Calculated properties

Calculations on interstitial H near the interface of monoclinic HfO2(001) on amorphous SiO2 (4.7 Å into the monoclinic HfO2 from interface 1, bonded to 1 O at charge +1, bonded to 3 Hf at charge -1) with HISS (remark: one site in one model; the same calculation in HSE06 missed its lab check) yield a (+1/-1) charge transition level above the VBM of monoclinic HfO2 of 4.70 eV.